Calculated properties

At the r2SCAN level, Cs4Li4Cu2Ga2Se5S3 (C2) shows a magnetic moment per atom of 0.00 μ_B/atom. At the r2SCAN level, the gold scandium gallium oxide Au$_3$Sc$_2$GaO$_6$ (C2/m) shows a magnetic moment per atom of 0.00 μ_B/atom. At the r2SCAN+U level, LiNi16IrO18 (Cm) shows a magnetic moment per atom of 0.00 μ_B/atom. According to r2SCAN+rVV10, CsAlOTe (Cmcm) has a magnetic moment per atom of 0.00 μ_B/atom. At the r2SCAN level, ReSbO$_5$ (I$\bar{4}$) shows a magnetic moment per atom of 0.00 μ_B/atom. According to r2SCAN+U, Ba$_4$Ni$_4$CrO$_3$(PO$_4$)(P$_2$O$_7$)$_3$ (P1) (remark: the magnetic order is undecided) has a magnetic moment per atom of 0.07 μ_B/atom. According to r2SCAN+rVV10, CsAgZn$_{12}$Al$_2$ intermetallic (P$\bar{6}$2m) has a magnetic moment per atom of 0.00 μ_B/atom. At the r2SCAN+rVV10 level, Ba$_{32}$OTe$_{31}$ (R3m) shows a magnetic moment per atom of 0.00 μ_B/atom. According to r2SCAN, L21 Ni$_2$MnSi has a magnetic moment per atom of 1.07 μ_B/atom. At the r2SCAN level, NbNi (R-3m) (remark: the magnetic order is undecided) shows a magnetic moment per atom of 0.00 μ_B/atom. At the r2SCAN level, the lithium magnesium zirconium nitride Li$_{12}$Mg$_3$Zr$_6$N$_{14}$ (P$\bar{3}$) shows a magnetic moment per atom of 0.00 μ_B/atom. At the HSE06+D3 level, the lead fluoride PbF$_3$ (P2$_1$/m) shows a magnetic moment per atom of 0.00 μ_B/atom.